Tl3CdBi [P2_1/m] by PBEsol -> N(E) within ~0.4 eV of E_F 0.443 states/eV per atom
SnPtS3Te [Cm], P dopant on a Te site (PTe) (site 1 of 2), 1 out of 4 by r2SCAN+D3(BJ) -> N(E) within ~0.4 eV of E_F 0.195 states/eV per atom
HfTaB4 [P6/mmm], neutral Hf-on-Ta antisite, 54-atom cell by HISS -> N(E) within ~0.4 eV of E_F 0.178 states/eV per atom
Y2ZnAl [Amm2], Cd dopant on a Zn site (CdZn), 1 out of 6 by PBEsol -> N(E) within ~0.4 eV of E_F 1.005 states/eV per atom
Hf2NbSe3Te3 [P1] by BEEF-vdW -> N(E) within ~0.4 eV of E_F 0.453 states/eV per atom
Mn4As6S3 [R3m], Si substituting for As (site 2 of 4), 1 in 12 by LDA -> N(E) within ~0.4 eV of E_F 0.493 states/eV per atom
BaCaAu10 [Pmmm], neutral vacancy on the Au sublattice (VAu) (site 1 of 5), 24-atom host supercell by r2SCAN+D3(BJ)+SOC -> N(E) within ~0.4 eV of E_F 0.334 states/eV per atom
hcp Ag, substitutional Cu dopant (CuAg), 1 out of 36 by rev-vdW-DF2 -> N(E) within ~0.4 eV of E_F 0.283 states/eV per atom
Ta2WMo5N8 [P3m1], V substituting for Mo (site 4 of 5), 6.67% V by HSE06 -> N(E) within ~0.4 eV of E_F 0.276 states/eV per atom
ScGe2 [P2_1/m] by HSE06 -> N(E) within ~0.4 eV of E_F 0.335 states/eV per atom
Ag3Pd3Cd2 [Fmmm] by PBEsol -> N(E) within ~0.4 eV of E_F 0.257 states/eV per atom
CaY6Se8 [Fm-3m], neutral vacancy on the Y sublattice (VY), 60-atom host supercell by PBEsol (remark: doubtful) -> N(E) within ~0.4 eV of E_F 0.328 states/eV per atom
IrCu7 [Fm-3m] by PBEsol -> N(E) within ~0.4 eV of E_F 0.514 states/eV per atom
LaPd2Al4Si [P4/nmm], neutral vacancy on the Pd sublattice (VPd) (8-fold site), 32-atom host supercell by r2SCAN -> N(E) within ~0.4 eV of E_F 0.349 states/eV per atom
ScPdAuAg [I-4m2], neutral Ag vacancy, 32-atom cell by HSE06 -> N(E) within ~0.4 eV of E_F 0.358 states/eV per atom
Zr2Mo3Si4 [P21/c] by AM05 -> N(E) within ~0.4 eV of E_F 0.585 states/eV per atom